DFT results

Formula; Symmetry; System; Functional; Remark; Result
HfCoNiIn; F-43m; -; r2SCAN meta-GGA; doubtful; "longitudinal speed of sound in a polycrystal 4.891 km/s; transverse speed of sound in a polycrystal 2.754 km/s; elastic Debye temperature 367.3 K"
Ga3N2P; Imm2; (100) surface plane, t_film = 6.8 Å; r²SCAN+D3(BJ); -; electron affinity 3.7 eV
ZrBi; P2_13; -; DFT (PBEsol); -; formation energy -0.5 eV per atom
Ni3CuSn3; Cm; (010) surface plane, t_film = 8.1 Å; r2SCAN meta-GGA; -; density of states within about 0.2 eV of the Fermi level 0.602 states/eV per atom